formula  space group  system  theory  remark  room-temperature resistivity [μΩ-cm]  lab value
body-centered cubic K  -  -  DFT (PBEsol)  -  6.0  resistivity 6.15 μΩ cm (273 K)
Pt4AuCu  P4/mmm  -  DFT (PBEsol)  -  11.9  -
Mo₂GaC (molybdenum gallium carbide)  No. 194  using the Hf₂GaC cell parameters  DFT (r2SCAN)  doubtful  102.2  -
TaV₅ intermetallic  No. 164  -  DFT (r2SCAN)  doubtful  45.1  -
ScAlGa intermetallic  No. 139  -  DFT (r2SCAN)  -  18.5  -
VNi₂Al₃ intermetallic  No. 123  -  DFT (PBEsol)  -  16.0  -
ZrNbAlC  P63mc  -  DFT (PBEsol)  -  19.7  -
Y₂Pt₃Cu intermetallic  No. 166  using the Y₂Ru₃Cu cell parameters  DFT (r2SCAN)  -  34.2  -
Y₄Ru₃Pd intermetallic  No. 123  -  DFT (PBEsol)  -  7.3  -
Sc6Ga2N  Fm-3m  +1% biaxial strain in the (001) plane  DFT (r2SCAN)  -  77.9  -
Y₂HfP₃ (yttrium hafnium phosphide)  No. 139  -  DFT (r2SCAN)  -  22.7  -
ordered W₀.₆₂₅Mo₀.₃₇₅  No. 6  -  DFT (r2SCAN)  -  15.4  -
WMo₂Al intermetallic  No. 40  -  DFT (r2SCAN)  -  24.1  -
NiWP₂ (nickel tungsten phosphide)  No. 194  -  DFT (r2SCAN)  -  22.6  -
RhRu₂Al₃ intermetallic  No. 123  -  DFT (r2SCAN)  -  8.5  -
Nb4C3  I4/mmm  -  DFT (PBEsol)  -  43.7  -
TaMo intermetallic  No. 74  -  DFT (r2SCAN)  -  6.8  -
Hf₃ZrCN₃  No. 25  -  DFT (PBEsol)  -  13.0  -
Ir₂RhCu intermetallic  No. 99  -  DFT (PBEsol)  -  6.7  -
Sc₃AgAl₃Ge₂ (scandium silver aluminum germanide)  No. 189  -  DFT (PBEsol)  -  57.9  -
BaZnGa2Ge  I-4m2  -  DFT (PBEsol)  -  38.0  -
PtZn₂Al intermetallic  No. 194  -  DFT (r2SCAN)  -  9.2  -
Rh3Al  I4/mmm  on the lattice of Ag3Al  DFT (PBEsol)  -  146.7  -
WMo3  Cmmm  -  DFT (PBEsol)  -  5.6  -
AgSc₂Au intermetallic  No. 225  using the MgSc₂Au cell parameters  DFT (PBEsol)  doubtful  58.0  -
TaSiSb  No. 129  -  DFT (PBEsol)  -  27.8  -
Mo₃RhPt₂ intermetallic  No. 123  -  DFT (PBEsol)  doubtful  19.9  -
Ca2Pd2Si  Immm  -  DFT (PBEsol)  -  19.6  -
Ti₃WAl₄ intermetallic  No. 12  -  DFT (PBEsol)  -  24.3  -
HfTi₃CN₃  No. 221  -  DFT (PBEsol)  -  15.3  -
RuCoAl₂ intermetallic  No. 65  -  DFT (r2SCAN)  -  5.6  -
MgZr2Ga  P4/mmm  -  DFT (PBEsol)  -  28.4  -